Crystal; Space group; Theory; Plasma frequency [eV]; RMS Fermi velocity [×10⁵ m/s]; ρλ [×10⁻¹⁶ Ω m²]; Minimum plasma frequency [eV]; Maximum plasma frequency [eV]; ρλ product along the best axis [×10⁻¹⁶ Ω m²]
Sc2RuGa; P4/mmm; r2SCAN; 4.77; 6.24; 14.3; 4.51; 5.26; 12.7
In5Sn2; C2/m; r2SCAN; 8.46; 13.3; 9.51; 8.16; 8.81; 8.86
LaMg7Zn5; Imm2; r2SCAN; 4.45; 7.35; 20.0; 3.64; 5.69; 13.3
CaRuIrP2; P3_221; r2SCAN; 1.94; 2.80; 38.5; 1.41; 2.69; 21.2
Ir2TiSi; Cmcm; r2SCAN; 2.94; 3.77; 22.4; 1.24; 4.60; 9.33
Ca2TaNbN4; P2/m; r2SCAN; 4.75; 5.50; 12.6; 3.50; 5.29; 10.3
AuSc6S4; Cmcm; r2SCAN; 2.86; 3.19; 20.9; 1.94; 3.68; 13.6
Mg4Ru2GeSi; P-6m2; r2SCAN; 5.07; 5.54; 11.8; 3.16; 5.80; 10.2